Relaxed structures from a DFT study of O on C's site at the double Shockley stacking fault (6,2) on (0001) in SiC (P63mc)

They can include metastable forms and reference structures, such as a clean host or a free molecule. Learned potentials proposed many of the starting structures, and made any amorphous part.

A guest at one site (C143OSi144), relaxed in r2SCAN:
288
Lattice="9.233 -5.3307 0 0 10.6614 0 -1.5388 0.8884 30.2153" pbc="T T T"
Si 9.23 -5.328 0.005
Si 4.613 -2.663 0.006
Si 7.691 -2.663 0.005
Si 3.075 0.003 0.006
Si 6.152 0.003 0.006
Si 9.23 0.003 0.005
Si 1.536 2.668 0.006
Si 4.613 2.668 0.006
Si 7.691 2.669 0.006
Si 3.075 5.333 0.005
Si 6.152 5.333 0.006
Si 1.536 7.999 0.006
C 4.615 -2.664 1.893
C 7.693 -2.664 1.893
C -0.001 0.002 1.893
C 3.077 0.002 1.893
C 6.154 0.002 1.893
C 1.538 2.667 1.893
C 4.615 2.667 1.893
C 7.693 2.667 1.893
C -0.001 5.332 1.893
C 3.077 5.332 1.893
C 6.154 5.332 1.893
C 1.538 7.998 1.893
Si 7.694 -4.441 2.526
Si 3.077 -1.775 2.526
Si 6.155 -1.776 2.526
Si 1.538 0.89 2.526
Si 4.616 0.89 2.526
Si 7.694 0.89 2.526
Si -0.001 3.555 2.525
Si 3.077 3.555 2.526
Si 6.155 3.555 2.526
Si 1.538 6.221 2.526
Si 4.616 6.22 2.526
Si -0.001 8.886 2.526
C 7.696 -4.442 4.419
C 3.079 -1.777 4.419
C 6.157 -1.777 4.419
C 1.54 0.889 4.419
C 4.618 0.889 4.42
C 7.696 0.889 4.419
C 0.001 3.554 4.419
C 3.079 3.554 4.419
C 6.157 3.554 4.419
C 1.54 6.219 4.419
C 4.618 6.219 4.419
C 0.002 8.885 4.419
Si 4.618 -2.665 5.045
Si 7.696 -2.665 5.045
Si 0.002 0 5.045
Si 3.079 0 5.045
Si 6.157 0 5.045
Si 1.541 2.665 5.045
Si 4.618 2.665 5.045
Si 7.696 2.665 5.045
Si 0.002 5.331 5.045
Si 3.08 5.331 5.045
Si 6.157 5.331 5.045
Si 1.541 7.996 5.045
C 4.62 -2.667 6.932
C 7.698 -2.667 6.932
C 0.004 -0.001 6.932
C 3.081 -0.001 6.932
C 6.159 -0.001 6.932
C 1.543 2.664 6.932
C 4.62 2.664 6.932
C 7.698 2.664 6.932
C 0.004 5.329 6.932
C 3.082 5.329 6.932
C 6.159 5.33 6.932
C 1.543 7.995 6.932
Si 6.16 -3.555 7.565
Si 1.543 -0.89 7.565
Si 4.621 -0.89 7.565
Si 7.699 -0.89 7.565
Si 0.004 1.775 7.565
Si 3.082 1.776 7.565
Si 6.16 1.776 7.565
Si 1.543 4.441 7.565
Si 4.621 4.441 7.565
Si 7.698 4.441 7.565
Si 0.004 7.106 7.565
Si 3.082 7.106 7.565
C 6.162 -3.556 9.459
C 1.545 -0.892 9.459
C 4.623 -0.891 9.458
C 7.701 -0.891 9.458
C 0.007 1.774 9.458
C 3.084 1.774 9.459
C 6.162 1.774 9.458
C 1.545 4.439 9.458
C 4.623 4.44 9.459
C 7.701 4.44 9.459
C 0.006 7.105 9.459
C 3.084 7.105 9.459
Si 4.623 -2.668 10.084
Si 7.701 -2.668 10.084
Si 0.006 -0.003 10.084
Si 3.084 -0.003 10.084
Si 6.162 -0.003 10.083
Si 1.546 2.662 10.084
Si 4.623 2.663 10.084
Si 7.701 2.662 10.084
Si 0.007 5.328 10.084
Si 3.084 5.328 10.084
Si 6.163 5.329 10.085
Si 1.545 7.992 10.085
C 4.625 -2.669 11.972
C 7.704 -2.669 11.973
C 0.009 -0.004 11.972
C 3.086 -0.004 11.972
C 6.164 -0.004 11.97
C 1.547 2.661 11.973
C 4.625 2.662 11.972
C 7.703 2.661 11.972
C 0.009 5.326 11.973
C 3.086 5.327 11.973
C 6.166 5.328 11.974
C 1.547 7.99 11.974
Si 7.705 -4.445 12.602
Si 3.086 -1.782 12.6
Si 6.165 -1.78 12.599
Si 1.547 0.883 12.599
Si 4.627 0.884 12.597
Si 7.703 0.883 12.599
Si 0.008 3.55 12.6
Si 3.087 3.551 12.599
Si 6.164 3.551 12.599
Si 1.548 6.212 12.602
Si 4.626 6.215 12.6
Si 0.009 8.88 12.6
C 7.709 -4.444 14.496
C 6.167 -1.782 14.486
C 1.55 0.882 14.489
C 4.63 0.882 14.485
C 7.705 0.882 14.486
C 0.009 3.55 14.491
C 3.09 3.549 14.489
C 6.166 3.551 14.488
C 1.548 6.208 14.496
C 4.627 6.214 14.487
C 0.01 8.879 14.487
C 3.087 8.878 14.488
Si 6.164 -3.556 15.115
Si 4.627 -0.898 15.112
Si 7.703 -0.892 15.115
Si 0.02 1.778 15.119
Si 3.091 1.77 15.105
Si 6.17 1.774 15.112
Si 1.549 4.426 15.119
Si 4.629 4.439 15.113
Si 7.706 4.437 15.116
Si 0.007 7.103 15.115
Si 3.089 7.102 15.116
Si 1.549 9.765 15.113
C 6.165 -3.557 17.001
C 1.549 -0.893 17.004
C 4.628 -0.899 16.998
C 7.705 -0.894 17.007
C 0.025 1.78 17.029
C 3.102 1.764 16.998
C 6.171 1.773 16.999
C 1.55 4.421 17.029
C 4.627 4.438 17.004
C 7.706 4.441 17.005
C 0.008 7.103 17
C 3.085 7.1 17.005
Si 7.699 -2.673 17.63
Si 0.007 -0.005 17.629
Si 3.097 -0.015 17.623
Si 6.158 -0.001 17.629
Si 1.576 2.644 17.554
Si 4.64 2.657 17.623
Si 7.705 2.663 17.63
Si 0.01 5.333 17.63
Si 3.087 5.328 17.629
Si 6.169 5.332 17.631
Si 1.545 7.985 17.631
Si 4.625 7.99 17.63
O 1.771 2.532 19.427
C 7.656 -2.688 19.501
C 0.017 0.027 19.515
C 3.091 -0.007 19.511
C 6.148 0.005 19.509
C 4.629 2.66 19.512
C 7.694 2.68 19.52
C 3.064 5.302 19.515
C 6.154 5.332 19.517
C 0.001 5.379 19.5
C 1.538 7.998 19.517
C 4.605 7.99 19.52
Si 4.625 0.885 20.137
Si 6.161 3.563 20.147
Si 1.539 6.223 20.137
Si 4.616 6.212 20.148
Si 7.692 6.218 20.137
Si 0.007 8.891 20.148
Si 3.073 8.876 20.147
Si 6.151 -1.764 20.157
Si 1.569 0.815 20.151
Si 7.68 0.887 20.157
Si 3.153 3.564 20.15
Si -0.361 3.766 20.288
C 7.691 -4.435 22.027
C 3.07 -1.772 22.031
C 6.136 -1.778 22.043
C 1.537 0.913 22.007
C 4.612 0.892 22.029
C 7.686 0.907 22.043
C 3.056 3.544 22.006
C 6.148 3.56 22.031
C 1.532 6.22 22.027
C 4.607 6.221 22.031
C -0.006 8.892 22.031
C -0.006 3.558 22.079
Si 1.533 -0.883 22.65
Si 4.606 -0.887 22.669
Si 7.67 -0.874 22.659
Si -0.005 1.782 22.665
Si 3.075 1.779 22.664
Si 6.15 1.787 22.668
Si 1.533 4.445 22.665
Si 4.61 4.447 22.65
Si 7.687 4.447 22.663
Si -0.008 7.116 22.666
Si 3.071 7.112 22.663
Si 6.145 7.112 22.666
C 1.531 -0.878 24.547
C 4.605 4.445 24.547
C 6.149 -3.55 24.559
C 4.607 -0.881 24.56
C 7.678 -0.878 24.563
C -0.007 1.78 24.555
C 3.069 1.783 24.553
C 6.145 1.783 24.56
C 1.534 4.448 24.555
C 7.686 4.447 24.556
C -0.005 7.113 24.559
C 3.07 7.113 24.556
Si 7.687 -4.438 25.183
Si 3.069 -1.77 25.18
Si 6.147 -1.771 25.185
Si 1.531 0.895 25.182
Si 4.609 0.894 25.184
Si 7.686 0.894 25.185
Si -0.012 3.562 25.178
Si 3.069 3.559 25.182
Si 6.146 3.559 25.18
Si 1.533 6.225 25.183
Si 4.609 6.223 25.179
Si -0.007 8.891 25.179
C 7.689 -4.438 27.07
C 3.07 -1.772 27.068
C 6.148 -1.774 27.072
C 1.534 0.893 27.068
C 4.61 0.893 27.071
C 7.688 0.895 27.072
C -0.006 3.558 27.067
C 3.072 3.557 27.068
C 6.149 3.559 27.068
C 1.534 6.223 27.07
C 4.61 6.222 27.068
C -0.005 8.89 27.068
Si 4.61 -2.662 27.701
Si 7.689 -2.661 27.702
Si -0.005 0.004 27.702
Si 3.072 0.004 27.702
Si 6.15 0.004 27.703
Si 1.533 2.67 27.701
Si 4.611 2.67 27.702
Si 7.689 2.671 27.701
Si -0.006 5.335 27.702
Si 3.072 5.334 27.702
Si 6.15 5.335 27.702
Si 1.533 8 27.702
C 4.612 -2.663 29.595
C 7.691 -2.662 29.596
C -0.003 0.003 29.595
C 3.074 0.003 29.596
C 6.152 0.003 29.596
C 1.536 2.668 29.595
C 4.613 2.669 29.596
C 7.691 2.669 29.595
C -0.003 5.333 29.596
C 3.074 5.333 29.596
C 6.152 5.334 29.595
C 1.535 7.999 29.595

A guest at one site (C143OSi144), relaxed in r2SCAN:
288
Lattice="9.233 -5.3307 0 0 10.6614 0 -1.5388 0.8884 30.2153" pbc="T T T"
Si 4.618 -2.666 0.011
Si 7.696 -2.666 0.011
Si 0.001 -0.001 0.011
Si 3.079 -0.001 0.011
Si 6.157 -0.001 0.011
Si 1.54 2.664 0.011
Si 4.618 2.664 0.011
Si 7.696 2.664 0.011
Si 0.001 5.33 0.011
Si 3.079 5.33 0.011
Si 6.157 5.33 0.011
Si 1.54 7.995 0.011
C 4.618 -2.666 1.896
C 7.696 -2.666 1.896
C 0.001 -0.001 1.896
C 3.079 -0.001 1.896
C 6.157 -0.001 1.896
C 1.54 2.664 1.896
C 4.618 2.664 1.896
C 7.696 2.664 1.896
C 0.001 5.33 1.896
C 3.079 5.33 1.896
C 6.157 5.33 1.896
C 1.54 7.995 1.896
Si 7.696 -4.443 2.529
Si 3.079 -1.778 2.529
Si 6.157 -1.778 2.529
Si 1.54 0.887 2.529
Si 4.618 0.887 2.529
Si 7.696 0.887 2.529
Si 0.001 3.553 2.529
Si 3.079 3.553 2.529
Si 6.157 3.553 2.529
Si 1.54 6.218 2.529
Si 4.618 6.218 2.529
Si 0.001 8.883 2.529
C 7.696 -4.443 4.42
C 3.079 -1.778 4.42
C 6.157 -1.778 4.42
C 1.54 0.887 4.42
C 4.618 0.887 4.42
C 7.696 0.887 4.42
C 0.001 3.553 4.42
C 3.079 3.553 4.42
C 6.157 3.553 4.42
C 1.54 6.218 4.42
C 4.618 6.218 4.42
C 0.001 8.883 4.42
Si 4.618 -2.666 5.046
Si 7.696 -2.666 5.046
Si 0.001 -0.001 5.046
Si 3.079 -0.001 5.046
Si 6.157 -0.001 5.046
Si 1.54 2.664 5.046
Si 4.618 2.664 5.046
Si 7.696 2.664 5.046
Si 0.001 5.33 5.046
Si 3.079 5.33 5.046
Si 6.157 5.33 5.046
Si 1.54 7.995 5.046
C 4.618 -2.666 6.93
C 7.695 -2.667 6.931
C 0.001 -0.001 6.931
C 3.079 -0.001 6.931
C 6.157 -0.001 6.931
C 1.54 2.664 6.931
C 4.618 2.664 6.931
C 7.696 2.664 6.93
C 0.001 5.33 6.931
C 3.079 5.33 6.931
C 6.157 5.33 6.931
C 1.54 7.995 6.931
Si 6.156 -3.555 7.564
Si 1.54 -0.889 7.563
Si 4.618 -0.89 7.564
Si 7.696 -0.89 7.563
Si 0.001 1.776 7.563
Si 3.079 1.776 7.563
Si 6.157 1.776 7.564
Si 1.54 4.441 7.563
Si 4.618 4.441 7.563
Si 7.695 4.441 7.564
Si 0.001 7.107 7.564
Si 3.079 7.107 7.564
C 1.54 -0.889 9.454
C 4.619 -0.89 9.455
C 7.696 -0.89 9.454
C 0.001 1.776 9.455
C 3.079 1.776 9.455
C 6.158 1.775 9.455
C 1.54 4.441 9.455
C 4.617 4.441 9.454
C 7.695 4.441 9.455
C 0.001 7.107 9.455
C 3.079 7.107 9.455
C 6.156 7.106 9.455
Si 4.618 -2.666 10.082
Si 7.695 -2.667 10.08
Si 0 -0.001 10.08
Si 3.08 -0.001 10.08
Si 6.158 -0.002 10.08
Si 1.54 2.664 10.08
Si 4.618 2.664 10.08
Si 7.696 2.664 10.082
Si 0.002 5.331 10.08
Si 3.079 5.331 10.08
Si 6.155 5.329 10.08
Si 1.54 7.996 10.08
C 4.618 -2.666 11.97
C 7.694 -2.668 11.965
C 3.081 -0.002 11.965
C 6.159 -0.003 11.965
C 1.54 2.664 11.967
C 4.619 2.663 11.965
C 7.696 2.664 11.97
C 0.002 5.332 11.965
C 3.078 5.332 11.965
C 6.154 5.328 11.965
C 1.54 7.998 11.965
C -0.001 10.66 11.965
Si 3.078 -1.777 12.597
Si 6.158 -1.778 12.597
Si 1.54 0.883 12.589
Si 4.622 0.885 12.59
Si 7.696 0.886 12.597
Si -0.003 3.555 12.589
Si 3.083 3.555 12.589
Si 6.155 3.553 12.597
Si 1.54 6.222 12.59
Si 4.617 6.217 12.597
Si 7.692 6.216 12.589
Si 0.002 8.885 12.597
C 3.079 -1.778 14.487
C 6.156 -1.778 14.487
C 1.54 0.879 14.475
C 4.623 0.884 14.476
C 7.695 0.888 14.487
C -0.006 3.557 14.475
C 3.086 3.557 14.475
C 6.157 3.553 14.487
C 1.54 6.224 14.476
C 4.618 6.218 14.487
C 7.691 6.215 14.475
C 0.001 8.883 14.487
Si 6.156 -3.554 15.11
Si 4.617 -0.891 15.111
Si 7.694 -0.888 15.107
Si 0.004 1.777 15.088
Si 3.076 1.778 15.088
Si 6.157 1.777 15.11
Si 1.54 4.437 15.088
Si 4.62 4.442 15.107
Si 7.696 4.44 15.11
Si -0.001 7.107 15.111
Si 3.08 7.107 15.11
Si 1.54 9.77 15.107
C 6.156 -3.554 17.005
C 1.54 -0.886 17.006
C 4.618 -0.89 17.005
C 7.699 -0.891 17.006
C -0.03 1.757 16.982
C 3.109 1.759 16.982
C 6.157 1.776 17.005
C 4.614 4.439 17.006
C 7.696 4.441 17.005
C 1.54 4.476 16.982
C 0 7.107 17.005
C 3.08 7.106 17.005
Si 1.538 2.664 17.251
Si 4.618 -2.666 17.623
Si 7.693 -2.67 17.627
Si 3.085 -0.001 17.628
Si 6.152 0.001 17.628
Si 4.62 2.66 17.627
Si 7.696 2.664 17.623
Si 0.004 5.334 17.628
Si 3.076 5.334 17.627
Si 6.16 5.332 17.627
Si 1.54 7.99 17.628
Si -0.003 10.66 17.627
C 4.618 -2.667 19.521
C 7.724 -2.67 19.521
C 0.013 0.025 19.521
C 3.068 0.023 19.522
C 6.157 -0.001 19.52
C 4.589 2.662 19.522
C 7.695 2.664 19.521
C 0.017 5.308 19.522
C 3.063 5.306 19.522
C 6.157 5.33 19.52
C 1.54 7.995 19.52
O 1.543 2.666 19.798
Si 4.62 0.886 20.143
Si 1.54 6.221 20.143
Si 7.694 6.217 20.144
Si 3.071 -1.773 20.151
Si 6.166 -1.774 20.151
Si 1.542 0.823 20.204
Si 7.696 0.878 20.151
Si -0.054 3.586 20.204
Si 3.132 3.583 20.206
Si 6.148 3.557 20.151
Si 4.617 6.209 20.151
Si 0.009 8.889 20.151
C 7.697 -4.443 22.036
C 3.08 -1.777 22.038
C 6.158 -1.779 22.038
C 4.617 0.888 22.036
C 7.697 0.887 22.038
C 6.156 3.552 22.038
C 1.54 6.217 22.036
C 4.616 6.218 22.038
C 0.001 8.885 22.038
C 1.54 0.89 22.055
C 0.004 3.552 22.055
C 3.077 3.552 22.056
Si 6.155 -3.555 22.67
Si 4.618 -0.891 22.67
Si 7.689 -0.886 22.674
Si -0.002 1.774 22.685
Si 3.082 1.774 22.685
Si 6.158 1.776 22.67
Si 1.54 4.445 22.685
Si 4.624 4.445 22.675
Si 7.695 4.44 22.67
Si 0 7.108 22.67
Si 3.08 7.108 22.67
Si 1.54 9.765 22.674
C 6.157 -3.555 24.564
C 4.618 -0.889 24.564
C 7.694 -0.889 24.566
C 0 1.775 24.57
C 3.08 1.775 24.57
C 6.157 1.776 24.564
C 1.54 4.443 24.57
C 4.619 4.442 24.566
C 7.696 4.441 24.564
C 0.002 7.106 24.564
C 3.079 7.106 24.564
C 1.54 9.77 24.566
Si 3.08 -1.778 25.19
Si 6.156 -1.778 25.19
Si 1.54 0.886 25.194
Si 4.62 0.886 25.193
Si 7.696 0.888 25.19
Si 0 3.554 25.194
Si 3.081 3.554 25.194
Si 6.158 3.552 25.191
Si 1.54 6.221 25.193
Si 4.618 6.219 25.191
Si 7.694 6.217 25.192
Si 0.001 8.883 25.19
C 7.695 -4.444 27.077
C 3.079 -1.778 27.076
C 6.157 -1.778 27.076
C 1.54 0.887 27.077
C 4.619 0.887 27.077
C 7.696 0.888 27.076
C 0.001 3.553 27.077
C 3.079 3.553 27.077
C 6.157 3.553 27.076
C 1.54 6.219 27.077
C 4.618 6.218 27.076
C 0.001 8.883 27.076
Si 4.618 -2.666 27.709
Si 7.695 -2.667 27.71
Si 0.001 -0.001 27.71
Si 3.08 -0.001 27.71
Si 6.157 -0.001 27.71
Si 1.54 2.664 27.71
Si 4.619 2.664 27.71
Si 7.696 2.664 27.709
Si 0.001 5.33 27.71
Si 3.079 5.33 27.71
Si 6.156 5.329 27.71
Si 1.54 7.996 27.71
C 4.618 -2.666 29.601
C 7.696 -2.666 29.601
C 0.001 -0.001 29.601
C 3.079 -0.001 29.601
C 6.157 -0.001 29.601
C 1.54 2.664 29.601
C 4.618 2.664 29.601
C 7.696 2.664 29.601
C 0.001 5.33 29.601
C 3.079 5.33 29.601
C 6.157 5.33 29.601
C 1.54 7.995 29.601

A guest at one site (C143OSi144), relaxed in r2SCAN:
288
Lattice="9.233 -5.3307 0 0 10.6614 0 -1.5388 0.8884 30.2153" pbc="T T T"
Si 4.616 -2.664 0.007
Si 7.694 -2.664 0.007
Si 0 0.001 0.007
Si 3.077 0.001 0.007
Si 6.155 0.001 0.007
Si 1.538 2.666 0.007
Si 4.616 2.666 0.007
Si 7.694 2.667 0.007
Si 0 5.332 0.007
Si 3.077 5.332 0.007
Si 6.155 5.332 0.007
Si 1.538 7.997 0.007
C 4.616 -2.661 1.897
C 7.694 -2.662 1.896
C 0 0.004 1.897
C 3.077 0.004 1.897
C 6.155 0.003 1.897
C 1.539 2.669 1.897
C 4.616 2.669 1.896
C 7.694 2.669 1.897
C 0 5.334 1.896
C 3.077 5.334 1.896
C 6.155 5.334 1.897
C 1.539 8 1.897
Si 7.694 -4.438 2.528
Si 3.078 -1.772 2.528
Si 6.156 -1.773 2.528
Si 1.539 0.892 2.528
Si 4.616 0.892 2.528
Si 7.694 0.893 2.526
Si -0.001 3.558 2.526
Si 3.078 3.558 2.527
Si 6.154 3.558 2.528
Si 1.539 6.224 2.527
Si 4.616 6.223 2.526
Si 0 8.889 2.528
C 7.694 -4.436 4.424
C 3.078 -1.769 4.424
C 6.157 -1.771 4.423
C 1.539 0.895 4.424
C 4.616 0.895 4.424
C 7.693 0.895 4.421
C 0 3.561 4.422
C 3.077 3.561 4.422
C 6.153 3.56 4.423
C 1.539 6.227 4.422
C 4.617 6.226 4.421
C -0.001 8.892 4.424
Si 4.618 -2.658 5.045
Si 7.696 -2.659 5.048
Si 0 0.008 5.049
Si 3.077 0.008 5.049
Si 6.156 0.007 5.046
Si 1.539 2.673 5.042
Si 4.615 2.671 5.048
Si 7.693 2.672 5.045
Si -0.001 5.339 5.043
Si 3.078 5.339 5.044
Si 6.154 5.337 5.046
Si 1.539 8.004 5.047
C 4.619 -2.656 6.932
C 7.698 -2.658 6.941
C 0 0.012 6.942
C 3.077 0.012 6.942
C 6.155 0.008 6.934
C 1.539 2.678 6.934
C 4.613 2.673 6.941
C 7.692 2.674 6.932
C -0.002 5.342 6.932
C 3.079 5.342 6.932
C 6.155 5.339 6.934
C 1.539 8.006 6.935
Si 6.155 -3.546 7.568
Si 1.538 -0.881 7.572
Si 4.618 -0.881 7.567
Si 7.693 -0.878 7.567
Si 0.005 1.789 7.57
Si 3.072 1.789 7.57
Si 6.155 1.785 7.568
Si 7.692 4.45 7.567
Si 1.539 4.46 7.555
Si 4.617 4.452 7.567
Si -0.003 7.12 7.564
Si 3.08 7.12 7.564
C 6.159 -3.546 9.461
C 1.538 -0.88 9.466
C 4.616 -0.881 9.457
C 7.693 -0.879 9.46
C 0.016 1.798 9.488
C 3.061 1.798 9.488
C 6.151 1.785 9.461
C 1.539 4.466 9.454
C 4.617 4.452 9.46
C 7.694 4.45 9.457
C -0.005 7.12 9.455
C 3.082 7.12 9.455
Si 1.539 2.709 10.032
Si 4.619 -2.657 10.093
Si 7.692 -2.656 10.086
Si -0.003 0.005 10.089
Si 3.081 0.004 10.088
Si 6.15 0.008 10.09
Si 4.618 2.675 10.085
Si 7.692 2.673 10.093
Si 6.161 5.339 10.09
Si -0.006 5.352 10.08
Si 3.084 5.352 10.08
Si 1.539 7.996 10.087
O 1.539 2.932 11.868
C 7.725 -2.669 11.968
C 3.125 -0.022 11.952
C 6.155 -0.004 11.973
C 4.584 2.663 11.968
C 7.683 2.655 11.976
C 0 5.341 11.965
C 3.077 5.34 11.966
C 6.154 5.327 11.973
C 1.538 7.977 11.961
C 4.627 7.986 11.977
C -0.047 10.64 11.953
Si 6.161 -1.778 12.608
Si 4.619 0.884 12.601
Si 7.684 0.887 12.607
Si -0.05 3.611 12.609
Si 3.124 3.61 12.608
Si 6.15 3.553 12.608
Si 1.539 6.224 12.6
Si 4.626 6.218 12.607
Si 7.691 6.214 12.601
Si 0.014 8.873 12.621
Si 3.062 8.873 12.621
Si 1.54 0.394 12.781
C 6.16 -1.789 14.487
C 1.538 0.884 14.547
C 4.612 0.878 14.487
C 7.693 0.875 14.487
C 0.019 3.537 14.46
C 3.057 3.537 14.459
C 6.15 3.541 14.487
C 1.538 6.211 14.488
C 4.617 6.205 14.487
C 7.697 6.209 14.486
C -0.017 8.862 14.503
C 3.094 8.862 14.503
Si 4.62 -0.906 15.122
Si 7.694 -0.9 15.103
Si 0.003 1.768 15.123
Si 3.074 1.768 15.122
Si 6.156 1.766 15.118
Si 1.538 4.435 15.117
Si 4.616 4.431 15.103
Si 7.69 4.425 15.122
Si -0.008 7.095 15.126
Si 3.085 7.095 15.126
Si 6.153 7.097 15.118
Si 1.538 9.741 15.102
C 4.619 -0.899 17.005
C 7.699 -0.905 16.995
C -0.003 1.766 17.004
C 3.08 1.766 17.004
C 6.156 1.765 17.003
C 1.538 4.428 16.998
C 4.61 4.426 16.995
C 7.691 4.432 17.005
C 0.001 7.092 17.009
C 3.076 7.091 17.009
C 6.154 7.095 17.002
C 1.539 9.75 17.008
Si 7.693 -2.681 17.631
Si 3.076 -0.015 17.629
Si 6.156 -0.012 17.628
Si 4.617 2.65 17.631
Si 1.538 2.651 17.624
Si 7.695 2.654 17.628
Si 0.002 5.318 17.631
Si 3.075 5.318 17.631
Si 6.154 5.319 17.628
Si 1.539 7.98 17.638
Si 4.615 7.985 17.628
Si 0.001 10.646 17.629
C 7.693 -2.676 19.519
C 3.078 -0.011 19.519
C 6.158 -0.011 19.517
C 1.538 2.654 19.517
C 4.617 2.655 19.519
C 7.694 2.655 19.519
C 0 5.317 19.519
C 3.077 5.317 19.519
C 6.152 5.319 19.517
C 1.538 7.982 19.525
C 4.616 7.986 19.519
C -0.001 10.651 19.519
Si 6.155 -1.787 20.145
Si 1.538 0.877 20.144
Si 4.617 0.877 20.142
Si 7.695 0.878 20.145
Si 0 3.542 20.145
Si 3.077 3.542 20.145
Si 6.155 3.543 20.145
Si 1.539 6.207 20.146
Si 4.615 6.208 20.145
Si 7.693 6.208 20.142
Si 0.001 8.874 20.146
Si 3.076 8.874 20.146
C 6.155 -1.785 22.034
C 1.538 0.88 22.034
C 4.617 0.88 22.033
C 7.694 0.88 22.034
C 0 3.545 22.034
C 3.077 3.545 22.034
C 6.155 3.546 22.034
C 1.538 6.209 22.036
C 4.616 6.211 22.034
C 7.693 6.21 22.033
C -0.001 8.876 22.035
C 3.078 8.876 22.035
Si 4.616 -0.896 22.665
Si 7.694 -0.897 22.664
Si -0.001 1.768 22.664
Si 3.078 1.768 22.664
Si 6.155 1.769 22.664
Si 1.538 4.433 22.665
Si 4.616 4.434 22.664
Si 7.694 4.434 22.665
Si 0 7.099 22.665
Si 3.077 7.099 22.665
Si 6.155 7.1 22.664
Si 1.538 9.765 22.664
C 4.616 -0.894 24.56
C 7.694 -0.894 24.56
C -0.001 1.771 24.56
C 3.078 1.771 24.56
C 6.155 1.771 24.56
C 1.539 4.436 24.561
C 4.616 4.437 24.56
C 7.694 4.437 24.56
C 0 7.102 24.56
C 3.077 7.102 24.56
C 6.155 7.102 24.56
C 1.538 9.767 24.56
Si 6.155 -1.782 25.183
Si 1.538 0.883 25.183
Si 4.616 0.883 25.183
Si 7.694 0.883 25.183
Si 0 3.548 25.183
Si 3.077 3.548 25.183
Si 6.155 3.549 25.183
Si 1.539 6.214 25.183
Si 4.616 6.214 25.183
Si 7.694 6.214 25.183
Si 0 8.879 25.183
Si 3.077 8.879 25.183
C 6.155 -1.779 27.073
C 1.538 0.886 27.073
C 4.616 0.886 27.073
C 7.694 0.886 27.073
C 0 3.551 27.073
C 3.077 3.551 27.073
C 6.155 3.551 27.073
C 1.539 6.217 27.073
C 4.616 6.217 27.073
C 7.694 6.217 27.073
C 0 8.882 27.073
C 3.077 8.882 27.073
Si 7.694 -2.667 27.703
Si 3.077 -0.002 27.703
Si 6.155 -0.002 27.703
Si 1.539 2.663 27.703
Si 4.616 2.663 27.704
Si 7.694 2.663 27.703
Si 0 5.329 27.703
Si 3.077 5.329 27.703
Si 6.155 5.329 27.703
Si 1.538 7.994 27.704
Si 4.616 7.994 27.703
Si 0 10.659 27.703
C 4.616 -2.665 29.599
C 7.694 -2.665 29.599
C 0 0.001 29.599
C 3.077 0.001 29.599
C 6.155 0.001 29.599
C 1.538 2.666 29.599
C 4.616 2.666 29.599
C 7.694 2.666 29.599
C 0 5.331 29.599
C 3.077 5.331 29.599
C 6.155 5.331 29.599
C 1.538 7.997 29.599
